Computed values

crystal; symmetry; system; theory; lowest zone-center optical phonon frequency (negative if imaginary) [cm⁻¹]
MgCd₃S₃Se; P3m1; at 1 GPa; DFT-PBEsol; 30.16
stannite-type CuMn₂InSe₄; -; -; DFT-PBEsol; 54.43
V5Pb; Cmmm; -; PET-OMat-S (machine-learned potential); 89.93
Mn; R3̄m; at 10 GPa; DFT-PBEsol; 139.1
ScTiP₂; R3̄m; at 20 GPa; DFT (r2SCAN); 255.4
Mg₂SnGeS₆; R3; -; SevenNet-l3i5 (machine-learned potential); 79.22
CdHg₃O₄; Pm; +2% biaxial strain in the (010) plane, other dimensions held; PET-MAD-S 1.6+D3(BJ) (machine-learned potential); 39.63
CaGa₂B₂O₇; R32; -; SevenNet-l3i5 (machine-learned potential); -48.97